Simulation summary

Ag1 As2 La1 Zn1 (P3m1) by DFT (r2SCAN) → theoretical least direct gap 0.56 eV
Au1 Ga1 Ni1 (C2/m) by DFT (r2SCAN) → unscreened plasma energy of free electrons 4.63 eV, least unscreened plasma energy over polarisations 4.36 eV, lowest plasmon 13.18 eV, plasmonic quality −ε1/ε2 at 633 nm 0.56, sunlight absorbed by an opaque piece 35 %, daylight through a 10 nm film 27 %